Simulation summary

Compound  Case  Method  Remark  Mean adsorption energy per N atom (N taken from gaseous NH3 minus 3/2 H2, negative if exothermic) [eV]
layer of atomic N on the Si-terminated tetragonal WSi2(112) surface  4.8 × 10¹⁴ N atoms/cm²  RPBE on rescaled rev-vdW-DF2 geometries  the same calculation in rev-vdW-DF2 missed its lab check on pure metals  0.32